{"compound": "RuHfC", "space_group": "P-62m", "method": "DFT (PBEsol)", "E_f [eV per atom]": -0.34}
{"compound": "GaPdSr", "space_group": "P-6m2", "method": "r²SCAN+SOC", "E_f [eV per atom]": -0.68}
{"compound": "CrLi2OF5", "space_group": "Cm", "method": "TM", "remark": "doubtful: it includes the strain energy of another functional's geometry", "E_f [eV per atom]": -2.56}
{"compound": "CaBaBO3F", "space_group": "P-6", "method": "DFT (LDA)", "E_f [eV per atom]": -3.56}
{"compound": "Ga2AlN2P", "space_group": "Imm2", "method": "DFT (r2SCAN)", "E_f [eV per atom]": -0.65}
{"compound": "AlPbP", "space_group": "P3m1", "method": "DFT (r2SCAN)", "E_f [eV per atom]": -0.27}
{"compound": "Sn2O", "space_group": "P-3m1", "method": "hybrid DFT (HSE06)", "E_f [eV per atom]": -0.28}
{"compound": "ZrSc2ZnN4", "space_group": "I-4", "method": "RPA@r²SCAN", "E_f [eV per atom]": -1.29}
{"compound": "FrOsF6", "space_group": "R-3", "method": "hybrid DFT (HSE06)", "E_f [eV per atom]": -2.30}
{"compound": "InSc2N3", "space_group": "Pmmm", "method": "DFT (PBEsol)", "E_f [eV per atom]": -1.30}
{"compound": "zeta-Ti4N3", "method": "hybrid DFT (HSE06)", "E_f [eV per atom]": -1.68}
{"compound": "Al2MoW", "space_group": "Pm", "method": "RPA@r²SCAN", "E_f [eV per atom]": -0.08}
{"compound": "WLu5YO12", "space_group": "P1", "method": "DFT (r2SCAN)", "E_f [eV per atom]": -3.61}
{"compound": "Y2AgHgGa4Al2", "space_group": "C222", "method": "vdW-DF3-opt2", "E_f [eV per atom]": -0.41}
{"compound": "Al2PdCuZr2", "space_group": "C2/m", "method": "DFT (r2SCAN)", "E_f [eV per atom]": -0.63}
{"compound": "ZnAg2GeSeS3", "space_group": "Cm", "method": "DFT (r2SCAN)", "E_f [eV per atom]": -0.45}
{"compound": "Hf2ZrS6", "space_group": "Cm", "method": "mBEEF", "E_f [eV per atom]": -1.65}
{"compound": "Sn3HfO8", "space_group": "P2/m", "method": "r²SCAN+D3(BJ)", "E_f [eV per atom]": -2.39}
{"compound": "NbTl2FrSe3S", "space_group": "Cm", "method": "DFT (PBEsol)", "E_f [eV per atom]": -0.73}
{"compound": "NbTi5", "space_group": "Cmmm", "method": "DFT (PBEsol)", "E_f [eV per atom]": 0.07}
{"compound": "Sn3V2S7Se3", "space_group": "P3m1", "method": "r²SCAN+D3(BJ)", "E_f [eV per atom]": -0.68}
{"compound": "ZnAl2O4 spinel", "space_group": "Fd-3m", "method": "r²SCAN+D4", "E_f [eV per atom]": -2.94, "measured": "formation enthalpy = -2071 kJ/mol (298 K)"}
{"compound": "Au2ScYO6", "space_group": "P2/m", "method": "DFT (PBEsol)", "E_f [eV per atom]": -1.82}
{"compound": "RuSi4P4", "space_group": "P1", "method": "BLYP", "E_f [eV per atom]": -0.29}